Compound & Space group & System & Method & Remark & Result \\
\hline
Ti$_3$Nb$_2$C$_2$N$_3$ & I4/mmm & - & r²SCAN & - & electronic DOS in a window of about ±0.2 eV centered on the Fermi energy 0.387 states/eV per atom \\
ZrIn$_3$ & - & (100) film, about 11 Å thick, with Al for the outermost In & GGA-PBEsol & - & work function φ 4.2 eV \\
ordered NaNbSe$_{1.5}$S$_{0.5}$ & P3m1 & V$_\text{Se}$[0] (site 3 of 3), 32-atom cell, from the pure elements & HSE & doubtful: it includes the strain energy of another functional's geometry & E$_{form}$ 4.0 eV \\
LaPt3Sb & I4mm & - & GGA-PBEsol & - & bulk modulus B$_0$ 141 GPa \\
hP12-WB$_2$ & - & Bi$_\text{W}$, 25% Bi & HSE & - & electronic DOS in a window of about ±0.4 eV centered on the Fermi energy 0.201 states/eV per atom \\
Pb7S5Se2 & P-1 & - & r²SCAN & - & computed max. energy gap near E$_F$ 0.674 eV; computed HOMO-LUMO energy gap ΔE$_{HL}$ 0.674 eV \\
InMnF$_3$ & Ama2 & - & HSE & not the ground state & largest atomic spin magnetic moment 4.284 μB \\
LaRhPd$_2$Al$_4$ & R$\bar{3}$m & Al$_\text{Rh}$[0], 32-atom cell, from the pure elements & WC & doubtful: it includes the strain energy of another functional's geometry & E$_{form}$ 2.1 eV \\
InAl$_2$Sb$_3$ & Cc & (010) surface, 6.7 Å film & HISS+SOC & - & computed bandgap 0.8 eV \\
HfMoGe & Pnma & (001) surface, 12.4 Å film & r²SCAN & - & work function φ 4.4 eV \\
AgBi$_2$O$_3$F & P2$_1$/m & (010) surface, 7.1 Å film & r2SCAN+D4 & - & surface formation energy 0.5 J/m^2 \\
TiCu$_3$S$_4$ & I$\bar{4}$2m & - & DFT-LDA & - & electronic DOS in a window of about ±0.4 eV centered on the Fermi energy 0.698 states/eV per atom \\